intermetallic CaPdGa (Pnma); r2SCAN meta-GGA; interband ε2 (3 eV): 8.3; interband ε2 (5 eV): 4.7
LaMgAuGa2 (Imm2); r2SCAN meta-GGA; width of hyperbolic range: 0.00 eV; mean interband ε2 from 800 to 2500 nm: 29
intermetallic VFe5Al2 (I4/mmm); r2SCAN meta-GGA; volume: 12.5 Å³/atom
barium magnesium platinum silicide BaMgPt2Si2 (P-3m1); r2SCAN meta-GGA; width of hyperbolic range: 0.89 eV; mean interband ε2 from 800 to 2500 nm: 17
Mn3Ni12Ga (P4/mmm); r2SCAN meta-GGA; states at the Fermi level: 0.43 per eV per atom
LiLaMg2Ge2 (P-3m1); r2SCAN meta-GGA; sunlight absorbed by an opaque piece: 52 %; daylight through a 10 nm film: 24 %; width of hyperbolic range: 0.00 eV; mean interband ε2 from 800 to 2500 nm: 15
CuAu-ordered InGaSb2 (P-4m2); r2SCAN+rVV10; bulk modulus: 50 GPa
intermetallic La8Ir4Pt (C2/m); r2SCAN meta-GGA; calculated band gap: 0.00 eV
intermetallic In3Ga3Sn (P6_3/m); r2SCAN meta-GGA; absorption of a small sphere in water (400 to 700 nm): 2.8 μm²/μm³; absorption of a small sphere in water (700 to 1350 nm): 0.80 μm²/μm³
bismuth manganese scandium oxide Bi4Mn3ScO12 (C2); r2SCAN+U; formation energy: -1.92 eV/atom
YRhAu2 (P4/mmm); r2SCAN meta-GGA; plasma frequency: 3.51 eV; rms Fermi velocity: 7.78 ×10⁵ m/s; resistivity times mean free path: 32.7 ×10⁻¹⁶ Ω m²; lowest plasma frequency: 3.03 eV; highest plasma frequency: 3.73 eV; resistivity times mean free path along best axis: 29.2 ×10⁻¹⁶ Ω m²
UAmO4 (R-3m); r2SCAN+U (remark: One compound that might be among its lowest competing phases, U9AmO20 (structure by analogy, space group P-1, with 30 atoms in its primitive cell), went uncalculated, so the energy above the hull may be too low); energy above hull: 0.0 meV/atom
C5H5NO3S (P2_1/c); r2SCAN+rVV10; nearest neighbours (H–N): 1.04 Å; nearest neighbours (C–H): 1.08 Å; nearest neighbours (C–C): 1.37 Å; nearest neighbours (O–S): 1.45 Å
Ti4WC5 (R-3m); r2SCAN meta-GGA; unscreened plasma energy of free electrons: 3.99 eV; least unscreened plasma energy over polarisations: 3.81 eV; lowest plasmon: 12.50 eV; sunlight absorbed by an opaque piece: 48 %; daylight through a 10 nm film: 31 %; width of hyperbolic range: 0.00 eV
nickel vanadium oxide NiV2O6 (C2/m); r2SCAN+U; largest spin moment within a sphere: 1.69 μB
BaAg2GeSe2S2 (C2); r2SCAN+rVV10; electron mass (along c): 0.32 m_e; electron mass (along b): 0.41 m_e; electron mass (normal to the bc plane): 0.41 m_e
C16H19CrS2 (P-1); r2SCAN+rVV10; nearest neighbours (C–H): 1.08 Å; nearest neighbours (C–C): 1.39 Å; nearest neighbours (C–S): 1.75 Å; nearest neighbours (Cr–C): 2.21 Å
barium rhodium arsenide BaRh3As2 (C2/m); r2SCAN meta-GGA; states at the Fermi level: 0.58 per eV per atom
Sr2AcTaN4 (Pmn21); r2SCAN meta-GGA; nearest neighbours (Ta–N): 1.93 Å; nearest neighbours (Ac–N): 2.41 Å; nearest neighbours (Sr–N): 2.43 Å
CsC2N5 (C2/c); r2SCAN meta-GGA; nearest neighbours (C–N): 1.16 Å; nearest neighbours (N–N): 1.32 Å; nearest neighbours (Cs–N): 3.24 Å
Ca3GeN3 (R-3); r2SCAN meta-GGA; gap slope with pressure: -24.2 meV/GPa; calculated gap slope with log volume: 1.99 eV; calculated least direct gap slope with log volume: 0.96 eV; hydrostatic bulk modulus: 82.1 GPa
TlAuBr2Cl2 (C2/c); r2SCAN+rVV10; electrons per atom (filled shells, Tl 6s): 2.0; band centre from the valence band top (filled shells, Tl 6s): -2.81 eV; electrons per atom (filled shells, Tl 6p): 0.8; electrons per atom (filled shells, Au 5d): 9.1; band centre from the valence band top (filled shells, Au 5d): -3.80 eV; electrons per atom (filled shells, Br 4p): 5.3
CaAsO3 (P-1); r2SCAN meta-GGA; shear modulus: 30.7 GPa; Young's modulus: 78.3 GPa; Poisson ratio: 0.28; density: 3.74 g/cm³; hydrostatic bulk modulus: 55.8 GPa; universal anisotropy index: 1.0
silver magnesium tin telluride Ag2MgSnTe4 (I-4), tin-119 Mössbauer spectra; r2SCAN+rVV10; isomer shift against CaSnO3 or SnO2 (Sn): 1.91 mm/s; quadrupole splitting (Sn): 0.02 mm/s; field gradient Vzz (Sn): -0.27 ×10²¹ V/m²; field gradient's asymmetry (Sn): 0.00
intermetallic LaY2Cu3 (P4/mmm); r2SCAN meta-GGA; nearest neighbours (Y–Cu): 2.95 Å; nearest neighbours (La–Cu): 3.19 Å
Ca2C2I (P-1); r2SCAN meta-GGA; volume: 22.6 Å³/atom
hexagonal Ti6Sn5; r2SCAN meta-GGA; log moment slope with log volume: 6.58; hydrostatic bulk modulus: 111 GPa
chromium titanium telluride CrTi3Te6 (R-3); r2SCAN meta-GGA; calculated band gap: 0.00 eV
MgGaAlTe3Se (P1); r2SCAN+rVV10; distance to the next valence band: 0.03 eV
cesium titanium iodide CsTiI3 (C2/c); r2SCAN+U+rVV10 shifted to the HSE06 gap; calculated onset above band gap: 0.19 eV; onset of direct absorption at 10 per μm: 4.02 eV; direct absorption at 589 nm: 0.00 per μm; efficiency of an ideal solar cell 0.5 μm thick by direct absorption: 4.0 %
sodium lithium iridium chloride NaLi2IrCl6 (R3), iridium-193 Mössbauer spectra; r2SCAN meta-GGA; isomer shift against Ir metal (Ir): -2.11 mm/s
cesium potassium tantalum oxide CsK2TaO4 (I-42m); r2SCAN meta-GGA; hole mass (in the ab plane): 8.1 m_e; hole mass (along c): 24 m_e